Computed values

orthorhombic Bi2O5Zn [Pbca, No. 61] by DFT (r2SCAN) => volume per atom 13.9 Å^3/atom
tetragonal Pt2ScZr2 [I4/mmm, No. 139] by DFT (r2SCAN) => volume per atom 19.0 Å^3/atom
Cs5Ba4Nb4O16 [Cmcm] by r2SCAN+rVV10 => volume per atom 19.9 Å^3/atom
orthorhombic LiNiSn [Pnma, No. 62] by DFT (r2SCAN) => volume per atom 16.9 Å^3/atom
TaNi6Te2 [Cmmm] by DFT (r2SCAN) => volume per atom 14.9 Å^3/atom
RbTi4O3N2 [R-3m] by r2SCAN+rVV10 => volume per atom 10.9 Å^3/atom
tetragonal LaO4Pa [I41/amd, No. 141] by DFT (PBEsol) => volume per atom 13.7 Å^3/atom
rhombohedral HfO3Sn [R-3, No. 148] by r2SCAN+rVV10 => volume per atom 17.0 Å^3/atom
tetragonal AlBCu2S4 [I-4, No. 82] by hybrid DFT (HSE06) => volume per atom 16.4 Å^3/atom
monoclinic B17N18Ta [Cm, No. 8] by HSE06+D3 => volume per atom 9.1 Å^3/atom
tetragonal Ba16HgO48Sr7U8 [I4/mmm, No. 139] by hybrid DFT (HSE06) => volume per atom 17.6 Å^3/atom
orthorhombic NaNbS6 [Cmcm, No. 63] by DFT (r2SCAN) => volume per atom 23.6 Å^3/atom
monoclinic ordered In0.125Al0.875N [Cm, No. 8] by DFT (r2SCAN) => volume per atom 11.0 Å^3/atom
cubic AsLi2Na [Fm-3m, No. 225] by r2SCAN+rVV10 => volume per atom 16.2 Å^3/atom
TaMn4Cu27 [R3m] by DFT (r2SCAN) => volume per atom 12.0 Å^3/atom
orthorhombic B17Si3Ti10 [Imma, No. 74] by DFT (r2SCAN) => volume per atom 9.3 Å^3/atom